At the LDA level, AlOSr3 (space group Pm-3m) shows an E_f of -1.5 eV per atom.
According to r²SCAN+SOC, LaMg2Pt (space group Cmcm) (remark: doubtful: it includes the strain energy of another functional's geometry) has an E_f of -0.7 eV per atom.
According to r²SCAN+D3(BJ)-ATM, CSi4 (space group I41/amd) has an E_f of 0.2 eV per atom.
At the HSE06 level, Li4HfTi3Rh4Pb4 (space group P-43m) shows an E_f of -0.6 eV per atom.
At the GGA-PBEsol level, IO2PbSb (space group Cmcm) shows an E_f of -1.2 eV per atom.
According to SevenNet-0 (machine-learned potential), AlLa2O6Ru (space group R-3) has an E_f of -2.7 eV per atom.
According to PET-OMat-S (machine-learned potential), Au3Cu6Zn2 (space group C2/m) has an E_f of -0.1 eV per atom.
According to GGA-PBEsol, Cl5Cs2FTc (space group I4mm) has an E_f of -1.5 eV per atom.
According to PET-OMat-S+D3(BJ) (machine-learned potential), a sheet of MoSSe3W (space group P21/m) (layer count 1) has an E_f of -0.6 eV per atom.
According to PET-OMat-S (machine-learned potential), BPd6Y2 (space group R-3m) (remark: doubtful) has an E_f of -0.8 eV per atom.
At the r²SCAN level, AuIn3Ni8Zn4 (space group Immm) shows an E_f of -0.1 eV per atom.
At the PET-MAD-S 1.6 (machine-learned potential) level, As8Sc5Ti3 (space group Cm) shows an E_f of -1.3 eV per atom.
According to MS1, BaPdIn (space group C2/m) (remark: doubtful: it includes the strain energy of another functional's geometry) has an E_f of -0.6 eV per atom.
According to RPA@r²SCAN, Ni6Ga2N (space group Fm-3m) has an E_f of -0.2 eV per atom.
At the SevenNet-l3i5 (machine-learned potential) level, AgAl4Co2Ir (space group R-3m) shows an E_f of -0.5 eV per atom.
At the LDA level, CrW5 (space group C2/m) (remark: doubtful: it includes the strain energy of another functional's geometry) shows an E_f of 0.1 eV per atom.
At the TM level, NiPtAl (space group Pnma) (remark: doubtful: it includes the strain energy of another functional's geometry) shows an E_f of -0.7 eV per atom.
According to r²SCAN, HgS2Sn (space group R-3m) has an E_f of -0.3 eV per atom.
According to HSE06, Ba2CaLaTe4 (space group P2/m) has an E_f of -1.9 eV per atom.
At the GGA-PBEsol level, B2FeNi3 (space group Fmm2) shows an E_f of -0.3 eV per atom.
At the GGA-PBEsol level, BaFMgP (space group P4/nmm) shows an E_f of -2.1 eV per atom.
According to GGA-PBEsol, AsGeNSr2 (space group P21/m) has an E_f of -0.8 eV per atom.
At the SOGGA11 level, Te6Zr5 (space group P-3m1) (remark: doubtful: it includes the strain energy of another functional's geometry) shows an E_f of -1.2 eV per atom.
According to r²SCAN, Ag2BaSb2 (space group P4/nmm) has an E_f of -0.6 eV per atom.
At the r²SCAN+D3(BJ) level, HfS2Se3TeZr2 (space group Cm) shows an E_f of -1.6 eV per atom.
According to HSE06, AlGa7B16 (space group P6/mmm) (remark: doubtful: it includes the strain energy of another functional's geometry) has an E_f of 0.3 eV per atom.
At the SevenNet-0 (machine-learned potential) level, Cl6CsLiTe (space group P312) shows an E_f of -1.3 eV per atom.
According to PET-OMAD-S (machine-learned potential), TaNbC2 (space group I41/amd) has an E_f of -0.7 eV per atom.
According to PET-OMat-S (machine-learned potential), HfN2Zr (space group P-6m2) has an E_f of -1.8 eV per atom.
At the r²SCAN level, HfKO3 (space group C2/c) shows an E_f of -2.8 eV per atom.
At the r²SCAN+rVV10 level, Fe2PtPdNi2 (space group P4/mmm) (remark: doubtful: it includes the strain energy of another functional's geometry) shows an E_f of -0.1 eV per atom.
At the r²SCAN level, AlCo3GaIn2 (space group C2/m) shows an E_f of 0.0 eV per atom.